Simulation summary

DFT (PBEsol) run on Ti2MoC2N [P63/mmc] finished: logarithmic mean energy of the phonons that couple = 34.5 meV, London penetration depth without defects = 80 nm, coherence length without defects = 15 nm, spread of the superconducting gap over the Fermi surface = 43 %, product of λ and the phonons' mean square energy = 1501 meV²
r2SCANh run on Sm4Si2O7Te3 [I41/amd] (remark: without LO-TO splitting) finished: highest zone-center phonon frequency = 978 cm-1
Boltzmann equation in r2SCAN+U run on K4Cu3O2(BO3) [P21/m], temperature: 300 finished: mean width of the phonons, as a share of their frequency, at 300 K by the Boltzmann equation in r2SCAN+U = 7.76 %, share of the lattice thermal conductivity that is tunnelling between modes at 300 K by the Boltzmann equation in r2SCAN+U = 59.83 %
r2SCAN+U run on Cs2Ni2W3O12 [P213], temperature: 300 finished: share of the heat-carrying phonons' scattering that is by four-phonon collisions at 300 K by the Boltzmann equation in r2SCAN+U = 26.0 %, free path beyond which half of the heat is carried at 300 K by the Boltzmann equation in r2SCAN+U = 19.1 nm